Computed values

formula & case & theory & remark & log10 of the forward reaction rate per site in s⁻¹ at unit coverages and 200 °C & log10 of the forward reaction rate per site in s⁻¹ at unit coverages and 300 °C & log10 of the forward reaction rate per site in s⁻¹ at unit coverages and 400 °C & log₁₀(k_−1/s⁻¹), reverse step, per site with θ = 1 for each reacting adsorbate, T = 300 °C \\
\hline
reaction Ru(cymene)(chd)* + O* → Ru(cymene)* + cyclo[CH(O)CH2CH2CHCHCH]* on Ru(0001) & chd: 1,3-cyclohexadiene, cymene: p-cymene & harmonic transition-state theory on RPBE//rev-vdW-DF2 & the path may rise further; the barrier may be too low, as DFT didn't follow the whole path; only an estimate, as no saddle converged & -8.2 & -4.2 & -1.3 & -18.9 \\
elementary step BH3* + Br* → BH2* + HBr* on Mo(111) & - & harmonic transition-state theory on rev-vdW-DF2 & this method missed its lab check on barriers; only an estimate, as no saddle converged & -10.8 & -6.5 & -3.5 & 12.0 \\